Task: estimate the HSE06 on r²SCAN geometries result for an O atom (bonded to 5 Zn; 3.41 Å from the defect) at interstitial H (charge +1; as a hydroxyl; nearest metals Zn at 2.5 Å, In at 2.6 Å, Zn at 2.6 Å, Ga at 2.7 Å and Zn at 2.9 Å) in reduced-density amorphous InGaZnO4 (ρ = 5.53 g cm⁻³) (remark: such values missed their lab check; a learned potential made the glass; the structure isn't a minimum in HSE06; includes a lasting rearrangement of the glass).
Answer: ¹⁷O C_Q 2.40 MHz